Computed values

[transition-state theory on r2SCAN+rVV10] amorphous SiO2 with 4.1 OH/nm², reaction O-H* + Ru(EtCp)2 → O-Ru(EtCp)* + EtCpH (Ru(EtCp)2 = bis(ethylcyclopentadienyl)ruthenium) at a full inhibitor layer of dichlorodimethylsilane (bound by SiMe2Cl2 + H* → SiC2H6Cl* + HCl; 2.8 per nm²), 1.45 nm² cell, gas at 10 Pa (remark: not checked against measurements; one patch of a glass that a learned potential made; the slab has a lower form; with estimated vibrations): log10 of the net rate per site in s⁻¹, ignoring competing reactions (150 °C) = -24.5, log10 of the net rate per site in s⁻¹, ignoring competing reactions (250 °C) = -20.4, log10 of the net rate per site in s⁻¹, ignoring competing reactions (350 °C) = -17.6